Computed values

TlHF2 (I4/mcm, No. 140) by DFT-r2SCAN → optical dielectric constant calculated with r2SCAN 2.94
NaThS2 (R-3m) by DFT-r2SCAN → volume per atom 23.9 A^3/atom
Sr2Sb2O2S3 (C2/m, No. 12) by r2SCAN+rVV10 → calculated E_P at the smallest direct gap 1.30 eV
Ca2PbO4 (Pbam) by DFT-HSE06 → total magnetic moment per atom 0.00 μB/atom
KAuTe (Cmcm) by DFT-HSE06 → calculated VBM–CBM gap 2.54 eV
Cr2Fe3B4 (Immm, No. 71) by a learned potential, quasi-harmonic to first order, on a structure that the potential relaxed and DFT didn't → mean linear thermal expansivity at 300 K calculated with a machine-learned force field (MLFF) 5.9 ×10⁻⁶ K⁻¹, MLIP-predicted mean CLTE, 300 K to 1000 K 7.4 ×10⁻⁶ K⁻¹, average Grüneisen parameter at 300 K from a machine-learning potential 1.08, thermal pressure coefficient at 300 K from a machine-learning potential 3.65 MPa/K, axial thermal expansivity along a at T = 300 K using a machine-learned force field 5.3 ×10⁻⁶ K⁻¹, coefficient of thermal expansion in the b direction at 300 K calculated with a machine learning interatomic potential 8.5 ×10⁻⁶ K⁻¹
CsLuZnSe3 (Cmcm, No. 63) by DD-r2SCANH with spin-orbit coupling → minimum direct energy gap less the fundamental gap with the dielectric-dependent hybrid DD-r²SCANH 0.03 eV
HfBF (P-3m1), wavelength: 633, thickness: 10 by PBEsol, from the optical spectrum → free-carrier plasma energy 3.85 eV
YPd2Al3 (P6/mmm, No. 191) by DFT-PBEsol → electron-phonon-coupling-weighted log-average phonon energy 16.5 meV, clean-limit London penetration depth 45 nm, coherence length ξ of the defect-free superconductor 1589 nm, λ_ep⟨(ħω)²⟩ 167 meV²
TiNb8Ga (R3m) by linear response in r2SCAN → electron-phonon coupling strength 1.04
GaMoO4 (C2/m, No. 12) by r2SCAN+rVV10 → ε(0) 41.5
Rb2ScInF6 (Fm-3m) by r2SCAN+rVV10 → calculated density 3.91 g/cc, cohesive energy of the solid 4.67 eV atom⁻¹
K4SeS (I41/amd, No. 141) by DFT-r2SCAN → formation energy per atom -1.28 eV atom⁻¹
MgAl2Ge3 (P2/m, No. 10) by DFT-r2SCAN → energy width of the hyperbolic regime 0.00 eV, metric chroma (C*) 1, L* value 92, a* (redness/greenness) 0.00, CIELAB b* 1, lowest plasma energy E_p over electric-field directions 8.33 eV
ZrBeSi (P63/mmc, No. 194), pair: Be Si by PET-MAD scaled to r2SCAN+rVV10, in a cluster expansion on structures that the potential relaxed and DFT didn't → order–disorder transition temperature from an MLIP-based cluster expansion scaled to DFT 2590 K, temperature of complete disorder from a cluster expansion fitted to a machine-learned potential and scaled to DFT 2700 K, antisite defect fraction x_AS(1000 K) from a DFT-scaled MLFF cluster expansion 0.0 %, DFT-scaled ordering energy (ML potential cluster expansion) 164 meV per atom
PbB2O4 (Pbcn) by DFT-r2SCAN → high-frequency dielectric constant 3.49, wavenumber of the lowest optical phonon at the Γ point 28 cm⁻¹, maximum phonon frequency ω_max at Γ (with NAC) 1545 cm⁻¹
Na7Li2Ca3O4 (P-3m1) by DFT-r2SCAN → calculated density 1.74 g/cc, cohesive energy of the solid 3.24 eV atom⁻¹, total density of states (TDOS) at E_F 0.188 per eV per atom
Rb2TaSbO6 (Fm-3m, No. 225) by DFT-HSE06 → calculated VBM–CBM gap 3.94 eV
Ac2GeTe7 (Cmm2), wavelength: 633, thickness: 10 by r2SCAN, from the optical spectrum → free-carrier plasma energy 4.80 eV
Ag2ZnTeI2 (Imm2) by r2SCAN+rVV10 → volume per atom 32.0 A^3/atom
Sc2Rh3In (P4/mmm, No. 123) by DFT-r2SCAN → calculated VBM–CBM gap 0.00 eV
K2(ClF4)(HF2) (C2/m, No. 12) by HSE06, of the electrons alone, at long wavelengths → Δn 0.162, refr. index 1.379
Cs2SnH2Br4 (C2/m, No. 12), element: Sn by DFT-r2SCAN → range of ¹¹⁹Sn Mössbauer isomer shifts across sites 0.00 mm/s, ¹¹⁹Sn quadrupole splitting 4.37 mm/s
ReOsB4 (P-6m2) by DFT-PBE → volume per atom 9.1 A^3/atom
Li2BaSiS4 (I-42m) by DFT-r2SCAN → ε(0) 8.5
Pb(NO3)F (Amm2, No. 38), wavelength: 1064 by at 1064 nm, r2SCAN carried to HSE06's gap by Miller's rule → effective nonlinear coefficient d_eff at 1064 nm in the optimum phase-matching direction 7.75 pm/V, nonlinear optical figure of merit d²/n³ for phase matching at 1064 nm 9.87 pm²/V², powder SHG coefficient at 1064 nm 6.10 pm/V, d_max at 1064 nm for E(2ω) ∥ E(ω) 9.85 pm/V
LaRh2Si2N (I4/mmm) by DFT-r2SCAN → formation energy per atom -1.26 eV atom⁻¹
LiB (P63/mmc, No. 194) by DFT-r2SCAN → electron-phonon resistivity at 300 K 11.3 μΩ-cm
Mg2Zn3Si4As9 (C2, No. 5) by DFT-r2SCAN → formation energy per atom -0.29 eV atom⁻¹
KGaAl (P4/nmm, No. 129) by PBEsol, harmonic → minimum PBEsol ω_opt at Γ (< 0 if imaginary) 74 cm⁻¹, GGA-PBEsol frequency of the top Gamma-point phonon excluding the LO shift 231 cm⁻¹, lowest phonon frequency at cell-doubling q-points (PBEsol, negative if imaginary) 26 cm⁻¹, most negative imaginary-mode wavenumber calculated with the PBEsol functional (0 if none) 0 cm⁻¹, upper edge of the PBEsol phonon spectrum 244 cm⁻¹, average phonon wavenumber in GGA-PBEsol 138 cm⁻¹
LiCo2O4 (P2/m, No. 10) by DFT-r2SCAN → energy relative to competing phases 45 meV per atom
YOBr (R-3m, No. 166), scheme: MBD-FI, parts: layers by HSE06+MBD-FI (on r2SCAN+rVV10's structures) → HSE06 exfoliation energy per unit area with many-body dispersion (MBD-FI) 13.6 meV/Å²